an antiparallel bilayer of CaI2 sliding from AbC AcB to AbC BaC stacking, sites lettered from the bottom, anions in capitals by r2SCAN+rVV10 -> lattice constant (fixed at the lone layer's) 4.478 Å